First-principles data

When a Si dangling bond (backed by two Si and one Ge, a centre of the Pb family) near the interface of SiO2 on Si0.75Ge0.25(001) with the in-plane lattice parameter of the Si0.75Ge0.25 fixed to that of Si (0.9 Å into the Si0.75Ge0.25 from interface 1, total charge 0, reaction: Si• + H2S → Si-SH + H) is calculated with DFT (r2SCAN) (remark: one path at one site in one model; the released atom ends up bonded, not free; only H's modes are counted, with one too many at the saddle; not checked against measurements), the ZPE(TS) − ZPE(initial state), H isotope is -0.097 eV, the zero-point energy correction to the forward activation energy, with deuterium is -0.069 eV, the zero-point energy correction to the reverse barrier for hydrogen is -0.075 eV, the ΔZPE of the reverse barrier with deuterium is -0.053 eV, the zero-point vibrational energy (ZPVE) correction to the energy of reaction, with H is -0.022 eV and the ZPE correction to the reaction energy (D) is -0.015 eV.